Calculated properties

Crystal  Symmetry  Theory  Result
AcIClF  R3m, No. 160  r²SCAN+rVV10 shifted to the HSE06 gap  n(E ⊥ c) at 589 nm 1.94; refractive index along the c axis at 589 nm 1.96
RbHgRuBr$_{6}$  P312, No. 149  r²SCAN+rVV10  absolute value of the spin moment μ$_{S}$ at the Ru site (SOC included) 0.73 μB
KLiSi$_{2}$O$_{5}$  P2$_{1}$, No. 4  r2SCAN meta-GGA  splitting of the top two valence bands 0.00 eV
Sc$_{3}$Ni  Pnma, No. 62  r2SCAN meta-GGA  first-neighbor distance r(Sc–Ni) 2.53 Å
HgTlPbAs  P3m1, No. 156  r²SCAN+rVV10  first-neighbor distance r(Pb–As) 2.81 Å; first-neighbor distance r(Tl–As) 3.03 Å; first-neighbor distance r(Hg–Pb) 3.11 Å
La$_{3}$Sn$_{2}$Ge$_{2}$  Immm, No. 71  r2SCAN meta-GGA  average partial charge on lanthanum by Bader partitioning 1.34 e; average partial charge on tin by Bader partitioning -1.02 e; average partial charge on germanium by Bader partitioning -0.99 e
Ti$_{6}$Zn$_{7}$  R$\bar{3}$m, No. 166  r2SCAN meta-GGA  mean atomic volume 15 Å^3/atom
HgPdP2O7  C2/c  r²SCAN with spin–orbit coupling  magnitude of the valence-band spin splitting 0.00 meV; linear-in-k valence-band spin-splitting parameter 0.00 eV Å; spin splitting of the conduction band 0.00 meV; conduction-band spin-splitting constant α 0.00 eV Å